At the AM05 level, neutral interstitial O in tetragonal Ti₂Sn (I4/mmm) (27-atom cell) shows a density of states within about 0.4 eV of the Fermi energy of 0.939 states/eV per atom.
At the rVV10 level, TaSnSe4 (C2/m) shows a volume per atom of 25.8 Å3/atom.
At the mBEEF level, the (010) surface of CsHSe (P21/m) (11.1 Å film) shows an EA of 1.43 eV.
According to GAM, orthorhombic Hf₂ZrNi₄Ge₂Si₂ (Imm2) has a volume per atom of 14.2 Å3/atom.